DFT results

r2SCAN run on LaBa2SbO6 (Fm-3m) finished: average net Bader charge per Ba atom = 1.60 e, average net Bader charge per La atom = 2.10 e, average net Bader charge per Sb atom = 3.04 e, average net Bader charge per O atom = -1.39 e
r2SCAN run on Ca2Na2F7 (P-4m2) finished: average net Bader charge per Na atom = 0.90 e, average net Bader charge per Ca atom = 1.70 e, average net Bader charge per F atom = -0.74 e
r2SCAN run on CrTlO4F (C2/m) finished: average net Bader charge per Tl atom = 1.89 e, average net Bader charge per Cr atom = 2.23 e, average net Bader charge per O atom = -0.86 e, average net Bader charge per F atom = -0.66 e
r2SCAN+rVV10 run on Sn2ULi3Te6 (C2/m) finished: average net Bader charge per Li atom = 0.90 e, average net Bader charge per U atom = 1.75 e, average net Bader charge per Sn atom = 0.77 e, average net Bader charge per Te atom = -1.00 e